Simulation summary

| Formula | Space group | System | Theory | Surface energy γ [J/m2] |
|---|---|---|---|---|
| CdS3Sr2 (1 1 -3) | P2/m | - | r²SCAN+rVV10 | 0.6 |
| Na5In2Ga3O10 | P-1 | (21-2) surface | r²SCAN+rVV10 | 0.9 |